DFT results

Compound, Symmetry, Functional, Volume [Å³ per atom]
ZnAu2Sn intermetallic, Fm-3m, PET-OMat-S (machine-learned potential), 20
AgGa2AsSe2, I-4m2, r²SCAN, 24